{"formula": "acid ionization [B(H2PO4)(OH)2](aq) ⇌ H⁺(aq) + [B(HPO4)(OH)2]⁻(aq)", "case": "ligand, in any protonation state: phosphate", "xc": "ωB97M-V/SMD//B3LYP-D4 with no outer waters and a literature proton hydration energy", "remark": "this method missed its lab check; the method's mean absolute error on like measurements is 4.1 log units", "pKa (25 °C)": -2.2, "ΔrG° at 25 °C [kJ/mol]": -12.5}
{"formula": "m-hafnium dioxide", "case": "complex formed by a Sn atom occupying a Hf lattice site and a Ti atom occupying a Hf lattice site, q = +1, S = 1/2, approximately C1 symmetry", "xc": "DFT-HSE06", "net unpaired spin on all hafnium atoms combined [electrons]": -0.02, "net unpaired spin on all oxygen atoms combined [electrons]": 1.05, "net unpaired spin on all tin atoms combined [electrons]": 0.00, "net unpaired spin on all titanium atoms combined [electrons]": -0.04}
{"formula": "Si2Cl6* dissociation into SiCl2SiCl3* and Cl* on Si-terminated NbSi2(10-12) with 5.2 preadsorbed Br atoms per nm²", "case": "cell cross-section 1.53 nm^2", "xc": "RPBE//rev-vdW-DF2", "remark": "DFT didn't follow the whole path; it binds differently on the clean surface", "change in apparent activation energy relative to the clean surface, both measured from the gas phase [eV]": 0.93}
{"formula": "splitting of surface-bound ScCl3 into surface-bound ScCl2 and Cl on the Al/Sc-terminated (111) face of Al3Sc already carrying 3.4 CH3CH(CH2)CH3 adsorbates per square nanometer", "case": "cell cross-section 1.16 nm^2", "xc": "r2SCAN+rVV10//rev-vdW-DF2", "remark": "the same calculation in rev-vdW-DF2 missed its lab check on clean surfaces' barriers; the layer rearranges into a higher form than its reference, and a lower one may exist; the saddle has no imaginary mode on a rigid slab", "activation energy from the adsorbed reactant [eV]": 0.60}
{"formula": "the reaction (CH3)3CNH2* → CH3C(CH2)(CH3)NH2* + H* on Mo(110) precovered with 10.7 CO per nm²", "case": "1.12 nm² cell", "xc": "harmonic transition-state theory on rev-vdW-DF2", "remark": "this method missed its lab check on clean surfaces' barriers; may be too fast, as any rise to the separated fragments isn't counted", "log10(k1/s⁻¹), forward step, T = 200 °C": 3.4, "log10(k1/s⁻¹), forward step, T = 300 °C": 4.5, "log10(k1/s⁻¹), forward step, T = 400 °C": 5.2}
{"formula": "CH3C(C)(CH2)NH2 adsorbed on the Pt (111) facet", "xc": "r2SCAN+rVV10//rev-vdW-DF2", "remark": "the same calculation in rev-vdW-DF2 missed its lab check", "E_form (ref. CH4(g), NH3(g), H2(g)) [eV]": 3.32}
{"formula": "Ca5Ti4O13 in the Ruddlesden-Popper structure", "case": "stress-free crystal, space group 36 (Cmc21), undistorted RP cell directions, a no longer than b", "xc": "r2SCAN+rVV10", "remark": "this method missed its lab check; the cell is polar, so this may be a frozen ferroelectric's response", "frequency of the a-polarised soft phonon [cm-1]": 66, "soft-mode frequency along the b axis [cm-1]": 66, "soft TO mode frequency for E ∥ c [cm-1]": 211, "ratio of the soft-mode dielectric strength to the ionic permittivity along a": 0.37, "b-axis soft-mode contribution normalized to the b-axis ionic dielectric constant": 0.37, "fraction of the c-axis ionic permittivity due to the soft mode": 0.22}
{"formula": "sinoite (disilicon dinitride oxide)", "case": "Cr atom occupying a Si lattice site, charge +1, spin 1/2, about C1 symmetry, nucleus: Si with 1 O at 1.61 Å and 3 N at 1.71 to 1.77 Å, 3.02 Å from the atom with the most spin", "xc": "PBEsol on HSE06 geometries", "spin density integrated over the atom's Voronoi cell [electrons]": 0.010}
{"formula": "amorphous phase of In-Ga-Zn-O with 1:1:2 cation stoichiometry", "case": "Zn atom (bonded to 4 O; 3.42 Å from the defect) at an O vacancy holding one H (charge +1; as H on metal; the missing O was bonded to 1 Ga and 2 Zn; nearest metals Ga at 1.9 Å, Zn at 1.9 Å, Zn at 2.5 Å, Ga at 3.3 Å and Zn at 3.4 Å)", "xc": "HSE06 on r2SCAN geometries", "remark": "such values missed their lab check; a learned potential made the glass; the sign means little, as η is near 1", "⁶⁷Zn NMR quadrupolar coupling parameter C_Q [MHz]": -11.5}
{"formula": "amorphous phase of In-Ga-Zn-O with 1:3:2 cation stoichiometry", "case": "O atom (bonded to 1 In and 2 Zn; 2.77 Å from the defect) at an O vacancy (charge +2; the missing O was bonded to 2 In, 1 Ga and 1 Zn; nearest metals Zn at 2.2 Å, In at 2.3 Å, In at 2.3 Å, Ga at 2.9 Å and Ga at 3.2 Å)", "xc": "HSE06 on r2SCAN geometries", "remark": "such values missed their lab check; a learned potential made the glass", "oxygen-17 quadrupolar coupling C_Q [MHz]": 3.40}
{"formula": "cubic platinum dialuminide (PtAl2)", "sg": "Fm-3m, No. 225", "case": "cubic fluorite, shear plane (001), shear direction [110], all other σij = 0", "xc": "RPBE", "remark": "past the first instability in r2SCAN", "true (Cauchy) shear stress when sheared by 31.5% [GPa]": 9.13, "true (Cauchy) shear stress when sheared by 35% [GPa]": 10.4, "true (Cauchy) shear stress when sheared by 35.9% [GPa]": 10.6}
{"formula": "monoclinic zirconium oxide", "sg": "P2_1/c, No. 14", "case": "C atom occupying an O lattice site, on O bonded to 3 Zr at 2.09 Å on average, magnetization 2 μB per cell at charge +2 and 1 μB per cell at charge +1, not the lowest-energy form at charge +2", "xc": "DFT-r2SCAN", "remark": "one charge is never the lowest (negative U); the host also self-traps holes; such values missed their lab check", "emission linewidth at 0 K for hole capture by the +1 charge state [eV]": 0.51}
{"formula": "Ru", "sg": "P63/mmc", "case": "randomly placed Ti atoms on Ru sites, 3.1 per 100 lattice sites, atoms at rest, averaged over directions", "xc": "LDA + Kubo-Greenwood on PBEsol geometries", "ρ_res [uOhm cm]": 11.0, "ρ_res/c (c = defect concentration) [μΩ cm per % of sites]": 3.5}
{"formula": "bare α-quartz SiO2(0001), closed by siloxane bridges", "case": "reaction AlMe3 → AlMe2* + Me* (dissociative adsorption), 1.44 nm² cell", "xc": "r2SCAN+rVV10", "remark": "another bond may react more easily; may be largely strain", "surface-normal dipole change per cell (outward positive), from the surface before the step to the adsorbed products [e Å]": 0.29}
{"formula": "gaseous SO", "case": "name: sulfur monoxide", "xc": "binary-encounter-Bethe (BEB) theory on G0W0 levels//ωB97X-D3(BJ)", "remark": "this method missed its lab check", "maximum total electron-impact ionization cross section [Å²]": 4.68}
{"formula": "zinc(II) oxide (ZnO)", "case": "complex formed by a Cu atom occupying a Zn lattice site and a S atom occupying an O lattice site, charge +1, spin 1, about Cs symmetry, nucleus: Cu with 3 O at 1.88 to 1.90 Å and 1 S at 2.24 Å, part of the defect and with the most spin", "xc": "r2SCAN on HSE06 geometries", "remark": "another electronic state than HSE06's", "spin density integrated over the atom's Voronoi cell [electrons]": 0.801}